Computed values

Within DFT (r2SCAN), Hf on In's site in InGaZnO4 (P2/m) (Ga and Zn ordered in rows, charge +1, on the In site with 6 O at 2.17 to 2.23 Å, atom: O with 1 Ga at 1.88 Å, 2 Zn at 2.00 Å and 1 Hf at 2.33 Å, 2.3 Å from the defect) is found to have a Bader charge of O (ground state) of -1.32 e and a change in the Bader charge of O (from the perfect crystal) of -0.02 e.

Within DFT (r2SCAN), the zirconium-oxygen pair (Zr_In–O_i) in bixbyite indium(III) oxide (#206) (charge +1, on the In site with 6 O at 2.13 to 2.23 Å) is found to have a Bader charge of O (one atom 4.0 Å from the defect's centre) of -1.29 e and a Bader charge of O (one atom 5.2 Å from the defect's centre) of -1.27 e.

Within r²SCAN on r²SCAN+rVV10 geometries, a surface O atom (bonded to 2 Al, and to Si of the adsorbate; 0.1 Å above the adsorbate-free surface's top heavy atom) beside the adsorbed product of the step SiMe2(NMe2)2 → SiMe2(NMe2)* + NMe2* on bare (0001) surface of α-Al2O3 (coverage 0.73 per nm²) (remark: the product may have lower forms) is found to have a Bader charge of O (ground state) of -1.68 e and a Bader charge of O (with the core hole, counting its charge) of -0.98 e.

Within r²SCAN on r²SCAN+rVV10 geometries, an O atom (in Cl2HMoO2; bonded to Mo) of reacted MoO2Cl2 (split into Cl2MoO (on H and Si) and O (on Si)) on Si(111), with one H on each top Si atom (coverage 0.87 per nm²) (remark: other products may be lower; less sure, as electrons probably drifted into a level that the hole pulls down) is found to have a Bader charge of O (with the core hole, counting its charge) of -0.50 e and an adsorbate's gain of Bader electrons with the core hole (which overstates the charge transfer) of 0.42.

Within DFT (r2SCAN), the magnesium-magnesium pair (MgSi–MgSi) in low quartz (silica) (charge 0) is found to have a Bader charge of O (one atom 2.8 Å from the defect's centre) of -0.73 e, a Bader charge of Si (one atom 3.5 Å from the defect's centre) of 3.22 e, a Bader charge of Si (one atom 3.7 Å from the defect's centre) of 3.21 e, a Bader charge of Si (one atom 3.8 Å from the defect's centre) of 3.22 e, a Bader charge of O (one atom 3.8 Å from the defect's centre) of -1.61 e and a Bader charge of O (one atom 4.3 Å from the defect's centre) of -1.61 e.

Within DFT (r2SCAN), S on O's site next to interstitial O in monoclinic HfO2 (P21/c) (charge -2, on the O site with 3 Hf at 2.04 to 2.14 Å, atom: O with 3 Hf at 2.10 to 2.18 Å, 4 O at 2.35 to 2.62 Å and 1 S at 2.70 Å, part of the defect) is found to have a Bader charge of O (ground state) of -1.29 e.

Within r²SCAN on r²SCAN+rVV10 geometries, a surface O atom (bonded to 3 Zr; 2.3 Å below the surface's top heavy atom; one of 6 alike) of hydroxylated (-111) facet of m-ZrO2 bearing 2.3 terminal and 2.3 bridging OH groups plus 2.3 adsorbed H2O per nm² is found to have a Bader charge of O (ground state) of -1.29 e, a Bader charge of O (with the core hole, counting its charge) of -0.80 e and a range of the initial-state O 1s shifts over the like atoms (highest less lowest) of 0.30 eV.

An O atom (bonded to 3 Hf at 2.07 to 2.27 Å; 2.3 Å from the defect's centre; 4.7 Å into the monoclinic HfO2(010) from the electrode's outer plane) at an O vacancy (4.3 Å into the monoclinic HfO2(010) from the electrode's outer plane) in a stack of monoclinic HfO2(010) between TiN(001) electrodes with 3.7 more O per nm² was studied in DFT (r2SCAN) (remark: one small model of the interface; includes a wider rearrangement of the stack), where its Bader charge of O (ground state) equals -1.37 e and its gain of electrons on the atom with a core hole (in the bands within about 1 eV of the Fermi level) equals 0.01.

An O atom (bonded to C, and to Si of the surface; one of 2 alike) of intact adsorbed CO2 on clean CoSi2(111) with the surface stacking sequence Si/Co/Si (coverage 0.91 per nm²) was studied in r²SCAN on r²SCAN+rVV10 geometries, where its Bader charge of O (ground state) equals -1.32 e, its Bader charge of O (with the core hole, counting its charge) equals -0.82 e and its adsorbate's gain of Bader electrons with the core hole (which overstates the charge transfer) equals 0.65.

The vacancy-vacancy pair (VAl–VO) in rhombohedral perovskite LAO (charge -1) was studied in DFT (r2SCAN), where its Bader charge of O (one atom 3.3 Å from the defect's centre) equals -1.57 e, its Bader charge of La (mean over 2 atoms 3.7 Å from the defect's centre) equals 2.14 e, its Bader charge of Al (one atom 3.9 Å from the defect's centre) equals 2.51 e, its Bader charge of Al (one atom 4.0 Å from the defect's centre) equals 2.51 e and its Bader charge of Al (one atom 4.8 Å from the defect's centre) equals 2.51 e.

A surface O atom (bonded to H and Ti, and to In of the adsorbate; donating an H bond to O; level with the adsorbate-free surface's top heavy atom) beside the adsorbed product of the step O-H* + InMe3 → O-InMe2* + CH4 on hydroxylated anatase TiO2(001), with 4.7 terminal OH per nm² (coverage 0.78 per nm²) was studied in r²SCAN on r²SCAN+rVV10 geometries (remark: the real surface's full reconstruction is left out; the product may have lower forms), where its Bader charge of O (ground state) equals -1.27 e and its Bader charge of O (with the core hole, counting its charge) equals -0.85 e.

Within r²SCAN on r²SCAN+rVV10 geometries, a surface O atom (bonded to H and 3 La, and to Hf of the adsorbate; donating an H bond to N; 0.1 Å below the adsorbate-free surface's top heavy atom) beside the adsorbed product of the step O-H* + Hf(NMe2)4 → O-Hf(NMe2)3* + HNMe2 on hydroxylated (0001) slab of hexagonal La2O3 (OH coverage: 10.0 nm⁻²) (coverage 0.83 per nm²) (remark: one of several forms of this termination; the surface is metastable, as it has a lower form; the product may have lower forms; a little less sure, as it converged slowly) is found to have a Bader charge of O (with the core hole, counting its charge) of -0.87 e.

Tungsten incorporated on the gallium sublattice (WGa) in β-gallium(III) oxide (charge +3, on the Ga site with 6 O at 1.94 to 2.07 Å) was studied in DFT (r2SCAN), where its Bader charge of O (mean over 2 atoms 1.9 Å from the defect's centre, the lower in value of 2 sorts there) equals -1.22 e, its Bader charge of O (mean over 2 atoms 1.9 Å from the defect's centre, the higher in value of 2 sorts there) equals -1.15 e, its Bader charge of O (mean over 2 atoms 2.0 Å from the defect's centre) equals -1.27 e, its Bader charge of Ga (mean over 4 atoms 3.2 Å from the defect's centre) equals 1.99 e, its Bader charge of O (one atom 3.4 Å from the defect's centre) equals -1.28 e and its Bader charge of Ga (mean over 4 atoms 3.4 Å from the defect's centre) equals 1.92 e.

An O atom (bonded to C; one of 3 alike) of intact adsorbed Mo(CO)6 on clean (0001) surface of cobalt (coverage 1.19 per nm²) was studied in r²SCAN on r²SCAN+rVV10 geometries (remark: at best metastable, as a reacted form is lower; a charge-transfer final state, so the main line may lie higher), where its Bader charge of O (with the core hole, counting its charge) equals -0.72 e and its adsorbate's gain of Bader electrons with the core hole (which overstates the charge transfer) equals 0.88.

Within r²SCAN on r²SCAN+rVV10 geometries, an O atom (bonded to C and Al; one of 3 alike) of gaseous trimethoxoaluminium (Al(OMe)3) (isolated molecule) is found to have a Bader charge of O (ground state) of -1.40 e and a Bader charge of O (with the core hole, counting its charge) of -0.75 e.

Within DFT (r2SCAN), interstitial oxygen (O_i) in hexagonal Ru (ruthenium) (#194) (96-site supercell) is found to have a Bader charge of O of -0.96 e, a shortest O-Ru distance of 1.88 Å, a coordination number of O of 4, a relaxation volume of 11.0 Å³, a lowest principal value of the elastic dipole tensor of 19.2 eV and a middle principal value of the elastic dipole tensor of 19.2 eV.